Compound  Space group  Case  Method  Remark  Substitutional energy [eV]
Cu₅CoY₆  C2/m, #12  Ni on the Cu site (Ni_Cu) (site 2 of 3), substituted fraction x = 1/10  r2SCAN+rVV10  -  -0.16
enargite-type Cu₃SbS₄  -  Co on the Cu site (Co_Cu) (site 1 of 2), substituted fraction x = 1/12  PBEsol  -  -0.14
MnRhSi  Pnma  Au substituting for Rh, 1 in 8  LDA  doubtful: it includes the strain energy of another functional's geometry  1.51
Na₂KSbCl₆  R3, #146  Mg on the Na site (Mg_Na) (site 1 of 2), substituted fraction x = 1/8  MACE-MPA-0 (machine-learned potential)  -  -0.21
perovskite CaRbH₃  -  Sr on the Ca site (Sr_Ca), substituted fraction x = 1/8  PBEsol  -  0.39
Ti₂CSi  P6₃/mmc, #194  Bi on the Si site (Bi_Si), substituted fraction x = 1/8  PBEsol  -  1.41
X1-La₂SiO₅  -  Lu on the La site (Lu_La) (8-fold site), substituted fraction x = 1/8  BLYP  doubtful: it includes the strain energy of another functional's geometry  0.71
Li₂K₂SSe  P4mm, #99  As on the S site (As_S), substituted fraction x = 1/4  rMS-RPBEl  doubtful: it includes the strain energy of another functional's geometry  2.81
TiHfS₂Se₂  C2/m, #12  P on the S site (P_S), substituted fraction x = 1/12  r2SCAN+D3(BJ)  -  2.59
Ga7Te10  R32, no. 155  tellurium-site gold (site 2 of 5), 1/20 substitution  r²SCAN  doubtful  1.40
TiSnTe4  I-4  Se substituting for Te, 1 in 32  r²SCAN  -  -0.52
Ru2PtNiAl4  P4mm  Mn substituting for Ru (14-fold site), 1 in 8  PBEsol  -  0.87
Zr2Pt2GaAl  P-6m2  Hg substituting for Ga, 1 in 6  rVV10  doubtful: it includes the strain energy of another functional's geometry  1.30
ReMoW₂S₈  Imm2, #44  Bi on the W site (Bi_W), substituted fraction x = 1/4  MACE-MPA-0 (machine-learned potential)  doubtful: it includes the strain energy of another functional's geometry  6.16
α-GeTe  -  Be on the Ge site (Be_Ge), substituted fraction x = 1/16  MACE-MPA-0 (machine-learned potential)  -  0.30
AlGa₅P₄As₂  Pm, #6  N on the P site (N_P) (site 1 of 4), substituted fraction x = 1/8  PET-OMAD-S+D3(BJ) (machine-learned potential)  -  0.72
C49 TiSi₂  -  Pt on the Si site (Pt_Si) (12-fold site), substituted fraction x = 1/20  r²SCAN  -  -0.16
Zr5Si3  P-31m  Sb substituting for Si, 1 in 18  PET-OMat-S (machine-learned potential)  -  0.40
Hf2NbC3  P-3m1  Ti substituting for Hf, 1 in 8  r²SCAN  -  0.48
BiAt  C2/m  Sb substituting for Bi (3-fold site), 1 in 12  r2SCAN+D4  -  0.05
ZnAu₉Mg₂  P4/mmm, #123  Ga on the Au site (Ga_Au) (site 1 of 4), substituted fraction x = 1/18  PET-OMAD-S (machine-learned potential)  -  -0.02
In₂PAs  Cm, #8  Si on the In site (Si_In) (site 1 of 8), substituted fraction x = 1/16  PBEsol  doubtful: it relaxed to a cell whose proportions differ from the given one's by over 8%  0.90
Hg₂CdS₃  C2, #5  Bi on the Hg site (Bi_Hg), substituted fraction x = 1/8  r2SCAN+D4  doubtful: it includes the strain energy of another functional's geometry  0.80
MgCa₃Sr  Pm3̄m, #221  In on the Mg site (In_Mg), substituted fraction x = 1/6  r²SCAN  -  -1.30